Calculated properties

wurtzite AlN with Mg on 8.33% of the cation sites and Hf on 8.33% of the cation sites, (0001) film at -2% biaxial strain, one quasi-random Al40Mg4Hf4N48 cell, uniform polarization reversal through the layered hexagonal structure
functional: DFT (r2SCAN)
remark: not checked against measurements
barrier height for polarization switching: 479.0 meV per formula unit
energy offset of the reversed-polarization state from the starting state, without dopant migration: 6.2 meV per formula unit
P_s = ΔP/2 along the c axis: 135.0 μC/cm2

AlMe2(OiPr) adsorbed on bare hexagonal La2O3(0001), associative (non-dissociative) adsorption at 0.83 nm⁻²
functional: r2SCAN+rVV10
sum of the net atomic Bader charges over the adsorbate: 0.02 e
ΔE_vac on adsorption: 0.16 eV

amorphous Ga-Zn mixed oxide with a molar Ga-to-Zn ratio of 5:1, O atom (bonded to 2 Ga and 1 Zn; 2.69 Å from the defect) at an O vacancy holding one H (charge -1; as H on metal; the missing O was bonded to 2 Ga and 1 Zn; nearest metals Ga at 1.6 Å, Ga at 1.6 Å, Zn at 2.3 Å, Ga at 2.9 Å and Ga at 3.1 Å)
functional: DFT (r2SCAN)
remark: such values missed their lab check; a learned potential made the glass; metals trap two of the electrons
¹⁷O quadrupole coupling constant (C_Q): 5.71 MHz
asymmetry parameter η of the electric field gradient tensor: 0.35

amorphous InGaZnO_x (In/Ga/Zn molar ratio 2/3/1), O atom (bonded to 1 In and 2 Ga; 3.38 Å from the defect) at interstitial H (charge +1; as a hydroxyl; nearest metals Zn at 2.3 Å, Zn at 2.4 Å, Ga at 2.4 Å, Ga at 2.5 Å and In at 3.0 Å)
functional: DFT (r2SCAN)
remark: not checked against measurements; a learned potential made the glass; without the cell's charged background, about 0.2 eV higher per unit of positive charge; with the core hole its sign may differ
initial-state contribution to the O 1s binding energy shift from the average over O atoms in the defect-free film: 0.56 eV
initial-state O 1s core-level shift (CLS) from the same atom's binding energy in the pristine structure: 0.29 eV

InGaZnO4 (indium gallium zinc oxide) (P2/m), Li-for-Zn substitution neighboring a W-for-In substitution, Ga and Zn ordered in rows, charge +1, spin 1/2, on the In site with 6 O at a mean 2.19 Å, about C1 symmetry, nucleus: In with 6 O at 2.14 to 2.26 Å, 3.34 Å from the atom with the most spin
functional: DD-PBE0 on HSE06 geometries
remark: sensitive to the k-mesh
e²Qq/h of ¹¹⁵In: 158 MHz
local spin population from Voronoi analysis: 0.016 electrons

α-cristobalite SiO2(101) with 4.9 single silanols per nm², Ru atom (in a molecule with no bond to the surface; bonded to 8 C) of intact adsorbed RuCpEt(CO)2, coverage 0.61 per nm²
functional: r2SCAN+rVV10
d_min(Ru–C): 1.85 Å
longest Ru-C bond distance: 2.29 Å
vertical distance above the highest heavy atom of the adsorbate-free surface: 2.6 Å

cubic Sc2O3, Fe-for-Sc substitution, Wyckoff 8a site, 6-fold coordinated by O, mean neighbour distance 2.12 Å
functional: r2SCAN with HSE06 band edges
remark: this method missed its lab check
most positive stable charge: 2 e

SiH3CH3* → SiH2CH3* + H* step on Si-terminated t-MoSi2(112) at a PF3 precoverage of 4.0 nm⁻², surface cell area 1.24 nm²
functional: r2SCAN+rVV10//rev-vdW-DF2
remark: the same calculation in rev-vdW-DF2 missed its lab check on clean surfaces' barriers; the layer has a lower arrangement that the search missed; the surface itself rearranges; counts from the reactant's rearranged layer; the top may be too high, as its layer is in a higher form than the reactant's; the search may have missed a lower arrangement of the layer; only an estimate, as no saddle converged
transition-state energy relative to the gas-phase reactant: 0.31 eV

monoclinic ZrO2 (P21/c), Pd-for-Zr substitution, spin magnetic moments of 2 and 1 μB in charge states +2 and +1, respectively, metastable in charge state +1
functional: DD-r2SCAN
remark: the same atoms are lower as another defect; such values missed their lab check
PL band width W(0 K) for electron capture by the +2 state: 0.47 eV

a free-standing (001) film of 6 cation layers cut from polar orthorhombic (Pca21) Hf0.5Zr0.5O2, polar axis c, Hf and Zr in alternate planes, 1×2 cell, with 2 × (OH⁻ added on the positive face and H⁺ added on the negative face), doped with 1 Ca for Hf and 1 O vacancy per 53 Å² cell, dopants in the outermost cation layer at the polarization's negative face
functional: PBEsol on r2SCAN+rVV10 geometries
remark: not checked against measurements; sensitive to the arrangement of H
vacuum-level offset of the doped film minus that of the undoped film (positively polarized surface relative to negatively polarized surface): -0.79 eV

rhombohedral TiBaO3 (R3m), Ca-for-Ti substitution, using elemental reference phases for the atomic chemical potentials
functional: rev-vdW-DF2 with HSE06 band edges
remark: not checked against measurements
formation energy with the Fermi level at midgap: 3.16 eV
lowest-formation-energy charge state at midgap: -2 e

the reactant complex of the gas-phase ligand exchange In(CH3)3 + Si(CH3)3(N(CH3)2) → In(N(CH3)2)(CH3)2 + Si(CH3)4, singlet
functional: ωB97M-V//ωB97X-D3(BJ)
remark: not checked against measurements
H(298 K) − ΣH(free reactants, 298 K): -71.2 kJ/mol

gas-phase reaction Cr(PF3)5 → Cr(PF3)4 + PF3
functional: a collision-limit estimate on CCSD(T)//PBE0-D3(BJ)
remark: not checked against measurements
log10 of the upper-bound first-order rate constant (s⁻¹) in the high-pressure limit at 200 °C: 0.2
log10 of the upper-bound first-order rate constant (s⁻¹) in the high-pressure limit at 300 °C: 3.5
log10 of the upper-bound first-order rate constant (s⁻¹) in the high-pressure limit at 400 °C: 5.9

H at an interstitial site in amorphous In-Sn-Zn oxide (In:Sn:Zn = 3:1:2 at. ratio), mean of the values at the individual sites
functional: HSE06 (relaxed in HSE06) + transition-state theory with r2SCAN prefactors
remark: a learned potential made the glass; not checked against measurements
log10(rate/s⁻¹) at T = 100 °C, Grotthuss-type proton hop from O to O with the lowest barrier, charge +1: 5.8
log10(rate/s⁻¹) at T = 250 °C, Grotthuss-type proton hop from O to O with the lowest barrier, charge +1: 7.8
log10(rate/s⁻¹) at T = 400 °C, Grotthuss-type proton hop from O to O with the lowest barrier, charge +1: 9.0

polar orthorhombic (Pca21) Hf0.5Zr0.5O2 with Ba on 6.25% of the cation sites and Ta on 12.5% of the cation sites, fully relaxed at zero stress, one Hf13Zr13Ta4Ba2O64 special quasirandom structure, uniform switching path that exchanges the polar and spacer layers
functional: DFT (PBEsol)
remark: not checked against measurements; another path to the same state is lower
barrier height for polarization switching: 62.0 meV per formula unit

interstitial O defect in the near-interface region of an amorphous Al2O3/monolayer MoS2 stack, d = 2.1 Å from interface 1 (a-Al2O3 side), Al_1O_1 neighbour shell at q = +2, Al_2H_1 at q = -2
functional: HSE06+D3(BJ)
remark: one site in one model
net spin moment, q = 0: 0.00 μB
minimum bond length at the O atom (O–O bond), charge state 0: 1.495 Å
net atomic charge on the O atom from IAO population analysis, charge state 0: -0.52 e